{"compound": "HfVSe2Te2", "system": "sheet", "method": "HSE03", "remark": "doubtful: this k-mesh is coarse for a metal", "work function [eV]": 5.7}
{"compound": "Hf4S3Te3Se2", "system": "sheet, -2% biaxial strain in its plane", "method": "GGA-PBE", "remark": "doubtful", "work function [eV]": 5.0}
{"compound": "MoSeTe", "system": "sheet", "method": "LDA", "work function [eV]": 4.9}
{"compound": "TiSSe", "system": "sheet", "method": "r²SCAN", "work function [eV]": 5.6}